Computed values

Calculations on triclinic C10H12N2O8S2 (No. 2) (-2% biaxial strain in the (001) plane) with HSE06+D3 yield a distance from hydrogen to the furthest atom in its first coordination sphere of 1.081 Å.
Calculations on tetragonal Co2Pd5Cu (No. 139) with MACE-MPA-0 (machine-learned potential) yield a formation enthalpy of 0.05 eV per atom.
With MS1, we obtain for orthorhombic Ta2Ir5Fe (No. 38) an electronic density of states near the Fermi level (within about 0.2 eV) of 0.425 states/eV per atom, a near-E_F spin polarization of 2.28 % and a highest spin moment of any atom of 1.345 μ_B.
Calculations on monoclinic K2Au2SeS5 (No. 5) with HSE06 yield a formation enthalpy of -0.49 eV per atom.
Calculations on hexagonal MgMoN2 (No. 186) with vdW-DF3-opt1 yield a formation enthalpy of -0.82 eV per atom.
Calculations on monoclinic In2Se5 (No. 9) (-2% uniaxial strain along [100]) with rev-vdW-DF2 yield a directionally averaged hole effective mass (harmonic mean) of 0.972 m0, a ΔE vs. the undeformed cell of 1.657 meV/atom and a tension-positive uniaxial stress of -0.953 GPa.
With PET-OMat-S (machine-learned potential), we obtain for ZrSnPt2Se8 (P1) (remark: doubtful: it includes the strain energy of another functional's geometry) a ΔE relative to the P2/m configuration of -14.56 meV/atom.
With PBEsol, we obtain for cubic SrPtPb (No. 198) (+3% biaxial strain in the (001) plane) an electronic density of states near the Fermi level (within about 0.4 eV) of 0.516 states/eV per atom, a ΔE vs. the undeformed cell of 10.37 meV/atom and a mean in-plane stress σ_∥ (positive = tensile) of 1.847 GPa.
Calculations on MAX-phase niobium gallium carbide with BEEF-vdW yield a volume per atom of 14.6 Å^3/atom.
Calculations on orthorhombic lithium tetraselenophosphate (No. 31) with PBE0 yield a calculated lowest direct band-gap energy E_dir of 3.734 eV.
With r²SCAN, we obtain for MnIrCoSn (F-43m) a magnetization M of 1.27 μB/atom.
Calculations on CsBe4As3 (P4/mmm) (+1.5% uniaxial strain along [001]) with mBEEF yield a volume per atom of 19.2 Å^3/atom.
With rev-vdW-DF2, we obtain for Si9C7 (P3m1) an electronic density of states near the Fermi level (within about 0.4 eV) of 0.204 states/eV per atom.
With r²SCAN, we obtain for tetragonal Co5Ni4 (No. 139) (+2.25% shear strain between [001] and [110]) a calculated bandgap energy of 0.00 eV.
With HSE06, we obtain for trigonal Ni2CuIn2 (No. 164) (+3% biaxial strain in the (0001) plane) an electronic density of states near the Fermi level (within about 0.2 eV) of 0.390 states/eV per atom.
With PBEsol, we obtain for Cd2Mg6S5Te3 (P3m1) a volume per atom of 26.7 Å^3/atom.
With r²SCAN, we obtain for monoclinic IrRhPt4Al8 (No. 10) a bulk modulus B_0 of 181 GPa.
Calculations on Ti3Sn (Pm-3m) (-1.2% biaxial strain in the (110) plane) with HSE06 (remark: doubtful) yield a mean carrier speed at the Fermi energy of 2.227 10⁵ m/s.
With r²SCAN, we obtain for hexagonal Mo4GaSiC2 (No. 187) a volume per atom of 13.1 Å^3/atom.
Calculations on rhombohedral arsenic telluride (No. 167) with WC yield an electronic density of states near the Fermi level (within about 0.2 eV) of 0.166 states/eV per atom.
Calculations on trigonal Ce2AgAuSi2 (No. 156) (-3% uniaxial strain along [1-100]) with PBEsol yield a volume per atom of 21.0 Å^3/atom.
With SevenNet-0 (machine-learned potential), we obtain for K2IrCl2Br4 (I4/mmm) a formation enthalpy of -1.16 eV per atom.
With r²SCAN, we obtain for tetragonal Ta3TiV2Pt2 (No. 107) an electronic density of states near the Fermi level (within about 0.2 eV) of 0.827 states/eV per atom.
Calculations on orthorhombic CdPbAsSb (No. 24) with r²SCAN yield a unit-cell parameter a of 6.384 Å, a lattice constant b of 6.454 Å, a c-axis length of 12.89 Å, a density of 6.455 g/cm³ and a nearest-neighbor distance averaged over all atoms of 2.732 Å.